MS-B86bl predicts that PtIr5 in P4/mmm, No. 123 has a density of states within about 0.4 eV of the Fermi level of 0.996 states/eV per atom.
DFT (PBEsol) predicts that Ag2NaPd3O6 in P2/m, No. 10 has a density of states within about 0.4 eV of the Fermi level of 0.425 states/eV per atom, a shear modulus (Hill average) of 16.09 GPa, a Young's modulus (Hill average) of 46.07 GPa, a Poisson's ratio (Hill average) of 0.432, a longitudinal speed of sound in a polycrystal of 4.439 km/s and a transverse speed of sound in a polycrystal of 1.538 km/s.
r2SCAN+SOC predicts that Zn4Ag2Au4SrBa in C2/m, No. 12 (under an applied pressure of 3 GPa) has a density of states within about 0.4 eV of the Fermi level of 0.324 states/eV per atom.
hybrid DFT (HSE06) predicts that YScAu2Ga2 in C2/m has a density of states within about 0.4 eV of the Fermi level of 0.316 states/eV per atom.
DFT (LDA) gives NbLuSe4 in C2/c, No. 15 a density of states within about 0.4 eV of the Fermi level of 0.164 states/eV per atom.
DFT (PBEsol) gives GaInW2O8 in Imm2, No. 44 (under an applied pressure of 6 GPa) a density of states within about 0.4 eV of the Fermi level of 0.436 states/eV per atom.
hybrid DFT (HSE06) predicts that Al2B5N6P in R3m, No. 160 ((0001) biaxial strain, ε = -1.5%) has a density of states within about 0.4 eV of the Fermi level of 0.031 states/eV per atom, an energy relative to the unstrained cell of 6.964 meV/atom and a mean in-plane stress, positive in tension of -9.497 GPa.
DFT (r2SCAN) gives Al3AuAgSr in P63/mmc, No. 194 a density of states within about 0.4 eV of the Fermi level of 0.285 states/eV per atom, a highest zone-centre vibration of the computed cell of 363.6 cm⁻¹ and an energy of mixing from SrAg2Al3 and SrAu2Al3 in the P6/mmm structure of -0.134 meV/atom.
WC gives AlZn3 in P-1, No. 2 a density of states within about 0.4 eV of the Fermi level of 0.286 states/eV per atom.
HSEsol predicts that Ni4AuPdRh2Ge4 in I4mm, No. 107 ((001) biaxial strain, ε = +0.8%) has a density of states within about 0.4 eV of the Fermi level of 0.185 states/eV per atom, an energy relative to the unstrained cell of 1.553 meV/atom and a mean in-plane stress, positive in tension of 2.344 GPa.
DFT (PBEsol) predicts that Zn2CuAg in Pmmn, No. 59 (using the PdCuZn2 cell parameters) has a density of states within about 0.4 eV of the Fermi level of 0.264 states/eV per atom.
DFT (r2SCAN) predicts that AuMo2 in Fmmm, No. 69 has a density of states within about 0.4 eV of the Fermi level of 0.706 states/eV per atom and a highest zone-centre vibration of the computed cell of 228.7 cm⁻¹.